glassy InGaZnO₄, In atom (bonded to 6 O; 3.25 Å from the defect) at interstitial H (charge -1; as H on metal; nearest metals Zn at 1.6 Å, Zn at 1.8 Å, Ga at 2.6 Å, Zn at 2.7 Å and In at 3.2 Å); LAK on r2SCAN geometries (remark: such values missed their lab check, which had only other elements; a learned potential made the glass; usually not the lowest form at this charge); ¹¹⁵In C_Q: -196 MHz